- amorphous InGaZnO₄ with a low mass density of 5.53 g cm⁻³, Ga atom (bonded to 4 O; 3.53 Å from the defect) at an O vacancy (charge +2; the missing O was bonded to 3 In and 1 Zn; nearest metals In at 2.2 Å, In at 2.4 Å, In at 2.8 Å, In at 3.3 Å and Zn at 3.5 Å): DFT-r2SCAN (remark: such values missed their lab check; a learned potential made the glass; includes a lasting rearrangement of the glass) ⁷¹Ga quadrupole coupling constant (C_Q) -14.0 MHz, asymmetry η_Q of the quadrupole coupling tensor 0.31